With MS2, we obtain for cubic ZrOS a theoretical E$_g$ of 2.83 eV.